DFT results

Within transition-state theory on ωB97M-V//r2SCAN+rVV10, the reaction O-H* + Ru(PhEt)(Et-chd) → O-Ru(PhEt)(Et-chd·H)* (Ru(PhEt)(Et-chd) = (1-ethyl-1,4-cyclohexadiene)(ethylbenzene)ruthenium) at a full inhibitor layer of bis(dimethylamino)dimethylsilane (bound by SiMe2(NMe2)2 + H* → SiC4H12N* + C2H7N; 0.7 per nm²) on methylated a-SiO2 (SiOCH model) with 2.8 Si-CH3 and 1.4 OH per nm² (1.45 nm² surface unit cell, gas-phase pressure of 10 Pa) (remark: not checked against measurements; one patch of a glass that a learned potential made; the slab may have a lower form; with estimated vibrations) is found to have an Arrhenius activation energy for reaction from the adsorbed state (250 °C) of 1.83 eV, a log10 of the rate constant from the adsorbed state in s⁻¹ at 250 °C of -5.0, a log10 of the reverse rate constant in s⁻¹ at 250 °C of 2.3 and a log10(forward TOF / s⁻¹) at 250 °C, without the back reaction of -13.0.